According to MACE-MPA-0 (machine-learned potential), ZrV4N5 (space group Immm) (uniaxial strain ∥ [100]: +1.2%) has an elastic strain energy of 0.943 meV atom⁻¹ and a uniaxial stress σ (positive in tension) of 2.648 GPa.
According to DFT-PBE, TaNb2Ru3 (space group P4/mmm) (-3.6% biaxial strain in the (100) plane, other dimensions held) has a mean nearest-neighbor separation of 2.669 angstrom, a min. Ta–1NN distance of 2.651 angstrom and a distance from tantalum to the furthest atom in its first coordination sphere of 2.651 angstrom.
At the SevenNet-l3i5 (machine-learned potential) level, Sr2HfMnO6 (space group P4/mmm) (uniaxial strain ∥ [100]: +3%) (remark: not the ground state) shows an elastic strain energy of 8.567 meV atom⁻¹ and a uniaxial stress σ (positive in tension) of 6.781 GPa.
According to r2SCAN+rVV10, NiW2 (space group Fm-3m) has a density of electronic states g(E) within roughly 0.2 eV on either side of the Fermi level of 1.185 states/eV per atom.
At the DFT-PBEsol level, HfZrTi2O8 (space group P-4m2) shows a lowest zone-center optical phonon frequency (negative if imaginary) of -128.8 cm⁻¹, an average electronic part of the relative permittivity of 5.508, a long-wavelength refractive index n_∞ averaged over polarisation directions of 2.347 and an optical anisotropy Δn (n_e − n_o) of -0.149.
According to GW (G0W0 from PBEsol), LaYO3 (space group P-3m1) has a calculated direct gap E_g,dir of 5.459 eV.
According to WC, δ-ZrH2 (space group Fm-3m) has an avg. Fermi velocity v_F of 2.611 10⁵ m/s.
According to DFT-PBEsol, Ca2HfPtO6 (space group C2/m) has a direction-averaged hole mass m_h (harmonic mean) of 2.715 m_e.